Calculated properties

r2SCAN run on FeIr₃ (#194) finished: Fe-projected spin moment magnitude from a calculation with spin-orbit coupling = 3.15 Bohr magnetons
r2SCAN+rVV10 run on SrLaAgS₃ (#12) finished: occupied S 3p band centre relative to the VBM = -2.33 eV
r2SCAN run on ordered Zr₀.₅Ti₁.₅Pd (#99) finished: unscreened free-electron (Drude) plasma energy = 3.74 eV, minimum Drude plasma frequency over polarization directions = 2.89 eV, lowest plasmon frequency = 11.97 eV, LSPR quality factor −ε′/ε″ (λ = 633 nm) = 0.25, solar absorptivity of the opaque material = 38 %, light transmittance τv of a 10 nm layer = 17 %
r2SCAN run on Pb₂GdSbO₆ (#12) finished: effective density of states in the valence band at 300 K = 9.7e+19 cm⁻³, spacing between the uppermost valence band and the next one of like spin = 0.21 eV, energy distance to the opposite-spin VBM = 0.00 eV
r2SCAN run on VMo (#74) finished: Vzz(V) = -0.50 ×10²¹ V/m², electric field gradient asymmetry η at the vanadium nucleus = 0.15, V NQCC (absolute value) = 0.627 MHz, frequency of the uppermost V NQR line = 0.134 MHz, Vzz(Mo) = 1.35 ×10²¹ V/m², electric field gradient asymmetry η at the molybdenum nucleus = 0.95
r2SCAN run on Sr2IrPdIn4 (Amm2) finished: DOS(EF) = 0.42 per eV per atom
r2SCAN run on CsRbZrF₆ (#163) finished: atomic volume = 23 A^3/atom
r2SCAN run on NbCrP (#189) finished: Cr NQCC (absolute value) = 2.85 MHz, frequency of the uppermost Cr NQR line = 1.45 MHz
r2SCAN+rVV10 run on Bi₂CuMnSe₅ (#36) finished: Vzz(Cu) = 0.86 ×10²¹ V/m², electric field gradient asymmetry η at the copper nucleus = 0.73, Cu NQCC (absolute value) = 4.58 MHz, frequency of the uppermost Cu NQR line = 2.49 MHz, Vzz(Mn) = 0.94 ×10²¹ V/m², electric field gradient asymmetry η at the manganese nucleus = 0.11
r2SCAN+U+rVV10 run on Cd₃VCl₈ (#166) finished: ΔHf = -1.4 eV atom⁻¹
r2SCAN+U+rVV10 run on Tl₂MnBr₄ (#11) finished: me* = 0.58 mₑ
r2SCAN+rVV10 run on Na2Tl2OBr2 (I4/mmm) finished: theoretical electronic band gap = 2.7 eV